First-principles data

1. bare Rh(111), surface Rh atom (bonded to 9 Rh, and to C of the adsorbate; 0.1 Å above the adsorbate-free surface's top heavy atom; one of 2 alike) beside intact adsorbed HfCp(NMe2)3, coverage 1.01 per nm²: r2SCAN ΔSCF on r2SCAN+rVV10 geometries (remark: its lab check passed, but had no case like this; partly dissociated, with a bond stretched by over 18%) binding energy of the Rh 3d5/2 photoemission line (zero at the Fermi level, calibrated using one measured line) 306.81 eV, Rh 3d5/2 BE shift from the substrate signal -0.41 eV, initial-state Rh 3d5/2 chemical shift referenced to the substrate signal -0.58 eV, final-state component of the Rh 3d5/2 CLS (referenced to the substrate line) 0.17 eV